First-principles data

[DFT-r2SCAN] Y6MoSb2 in P-62m, no. 189: theoretical electronic band gap = 0.00 eV
[DFT-r2SCAN] Na2SrAl2SiO4(PO4)2 in I4_1/acd, no. 142: theoretical electronic band gap = 5.85 eV
[DFT-r2SCAN] double perovskite La2CuRhO6: theoretical electronic band gap = 0.00 eV
[DFT-HSE06] Li6ZnGeSi2Te2Se8 in P2_1, no. 4: theoretical electronic band gap = 2.69 eV